DFT results

PET-OMat-S (machine-learned potential) run on scheelite zirconium germanate, (001) surface, 5.3 Å film finished: E_surf = 0.82 J/m^2